DFT results

compound & space group & method & result \\
\hline
AsCu$_2$Mn$_2$Pb & P4mm, no. 99 & GGA-PBEsol & density 9.011 g/cm³; mean distance to the nearest neighbour 2.594 Å; lattice constant a 3.904 Å; lattice constant c 6.277 Å; mean distance from the Pb site to its 9 nearest neighbours 2.743 Å \\
Al$_3$As$_2$P & Imm2, no. 44 & GGA-PBEsol & volume 22 Å³/atom \\